ordered Sn0.75Si1.25C (space group Pm) was studied in r²SCAN, where its mean Sn NN distance equals 2.482 Å.

Within GGA-PBE, PbSnSi3CGe4 (space group Cm) is found to have a mean Sn NN distance of 2.606 Å and a mean Pb NN distance of 2.405 Å.